Calculated properties

Crystal & Case & Functional & Shortest adsorbate-surface Si(ads)···Cl(surf) contact (non-bonded) [Å] & Largest Si-H bond length change upon adsorption [Å] \\
\hline
SiH4 adsorbed on chlorinated monoclinic HfO2(-111), with 2.3 terminal Cl and 6.9 bridging Cl per nm² & coverage 0.76 per nm², intact & r2SCAN+rVV10 & 3.62 & 0.003 \\